DFT results

non-crystalline SiO2, reaction Si-O + H2O → Si-OH + H-O of one molecule with one Si-O bond, for one representative 1.63 Å Si–O bond, attacked Si coordinated by 4 O, leaving O by 2 Si, Si–O–Si angle 142° | rev-vdW-DF2 on r2SCAN+rVV10 geometries (remark: barely checked against measurements; a learned potential made the glass; probably about 0.2 eV too low, to judge by coupled cluster on molecules) | transition-state energy (relative to the free gas and the empty glass) 1.26 eV | activation barrier (from the molecule's lowest state beside the bond) 1.62 eV
bare (0001) face of ruthenium, reaction AlCl3 → AlCl2* + Cl* at a full inhibitor layer of aniline (bound by aniline → C6H6N* + ½ H2; 1.9 per nm²), less one molecule per cell,, 1.57 nm² surface unit cell | r2SCAN+rVV10 (remark: not checked against measurements) | transition-state energy (relative to the separated reactants) -2.79 eV | activation barrier (from the adsorbed state) 0.04 eV | shift of the transition-state energy by the inhibitor (inhibited less uninhibited surface, each at its best site) -0.17 eV | reaction energy (from the separated reactants to the adsorbed products) -3.21 eV
bare (110) face of tungsten, reaction [C4H11O3Si]* + Mo(CO)6 → [C4H11O3Si]Mo(CO)5* + CO at a full inhibitor layer of butyltrihydroxysilane (bound by Si(nBu)(OH)3 → SiC4H11O3* + ½ H2; 5.4 per nm²), less one molecule per cell,, 1.48 nm² surface unit cell | rev-vdW-DF2//r2SCAN+rVV10 (remark: not checked against measurements; from a constrained structure, not a true saddle; the reference layer relaxed to a lower form; the top may be a constrained point on the way into the layer) | transition-state energy (relative to the separated reactants) 2.48 eV